DFT results

| Crystal | Case | Functional | Remark | Bader charge on core-ionised O, counting the hole's positive charge [e] |
|---|---|---|---|---|
| hydroxylated hexagonal La2O3(0001) surface at a coverage of 10.0 OH nm⁻² | surface O atom (bonded to 3 La, and to Zr of the adsorbate; 0.4 Å below the adsorbate-free surface's top heavy atom) beside the adsorbed product of the step O-Zr(C5H5)(NMe2)2* + H2O → O-Zr(C5H5)(NMe2)(OH)* + HNMe2 (earlier: ZrCp(NMe2)3 binds at O-H and loses NMe2 as HNMe2), coverage 0.83 × 10¹⁴ cm⁻² | r²SCAN on r²SCAN+rVV10 geometries | one of several forms of this termination; the surface is metastable, as it has a lower form; the product may have lower forms; a little less sure, as it converged slowly | -0.80 |